Calculated properties

According to r²SCAN, Th2PPo (R-3m) has a room-temperature resistivity of 33.7 μΩ·cm.

At the PBEsol level, Zr4RhCu (I422) shows a room-temperature resistivity of 101.8 μΩ·cm.

According to r²SCAN, Rh6Sn5B2 (P-62m) has a room-temperature resistivity of 19.3 μΩ·cm.

According to PBEsol, La3SiCl3 (Pm-3m) has a room-temperature resistivity of 43.2 μΩ·cm.

According to r²SCAN, SrCu2SiAs (I4mm) has a room-temperature resistivity of 17.8 μΩ·cm.

At the r²SCAN level, LuScIr2 (Fm-3m) shows a room-temperature resistivity of 3.5 μΩ·cm.

At the PBEsol level, YRS (I4/mmm) shows a room-temperature resistivity of 8.8 μΩ·cm.

At the PBEsol level, Th3RhAl5 (P-62m) shows a room-temperature resistivity of 38.1 μΩ·cm.

According to r²SCAN, ReAl (P4/nmm) has a room-temperature resistivity of 34.4 μΩ·cm.

At the PBEsol level, rock salt lutetium monoselenide shows a room-temperature resistivity of 34.0 μΩ·cm.

At the r²SCAN level, CaPdGa3 (Cmcm) shows a room-temperature resistivity of 21.0 μΩ·cm.

At the r²SCAN level, Sc3CS2 (P-3m1) shows a room-temperature resistivity of 22.8 μΩ·cm.

At the r²SCAN level, LaAuSb2 (P4/nmm) shows a room-temperature resistivity of 45.8 μΩ·cm.

At the PBEsol level, LaAu5 (F-43m) shows a room-temperature resistivity of 46.4 μΩ·cm.

According to r²SCAN, YCuSn (P63mc) has a room-temperature resistivity of 25.1 μΩ·cm.

At the r²SCAN level, CaZr3As4 (Pm-3m) shows a room-temperature resistivity of 35.4 μΩ·cm.

According to r²SCAN, ThSbTe (P4/nmm) has a room-temperature resistivity of 30.4 μΩ·cm.

At the PBEsol level, V2TcRu (Fm-3m) shows a room-temperature resistivity of 34.6 μΩ·cm.

At the r²SCAN level, TiTaAl6 (P4/mmm) shows a room-temperature resistivity of 16.0 μΩ·cm.

According to r²SCAN, TiNb2 (P-3m1) has a room-temperature resistivity of 54.8 μΩ·cm.

According to PBEsol, Nb3Re (Fm-3m) has a room-temperature resistivity of 5.5 μΩ·cm.

At the PBEsol level, Ti2GaN (P6_3/mmc) shows a room-temperature resistivity of 20.5 μΩ·cm.

At the r²SCAN level, Ta2ZnC (P63/mmc) shows a room-temperature resistivity of 38.7 μΩ·cm.

According to r²SCAN, BaRhH2 (P4/mmm) has a room-temperature resistivity of 5.8 μΩ·cm.